Calculated properties

[DFT (r2SCAN)] Ca4AuCu (I422), +1% biaxial strain in the (001) plane: wavenumber of the lowest-lying optical phonon at the Brillouin zone centre (negative if imaginary) = -45.54 cm-1
[SevenNet-0 (machine-learned potential)] CaMgSi2N4 (I-4): volume = 11.6 Å³ per atom